Computed values

Task: estimate the HSE06 on r2SCAN geometries result for an O atom (bonded to 2 In and 1 Zn; 3.14 Å from the defect) at an O vacancy holding one H (charge +1; as H on metal; the missing O was bonded to 2 Ga and 1 Zn; nearest metals Zn at 2.0 Å, Ga at 2.5 Å, Ga at 3.3 Å, In at 3.6 Å and In at 3.7 Å) in amorphous InGaZnO4 with a low mass density of 4.75 g cm⁻³ (remark: such values missed their lab check; a learned potential made the glass; includes a lasting rearrangement of the glass).
Answer: ¹⁷O quadrupole coupling constant (C_Q) 6.31 MHz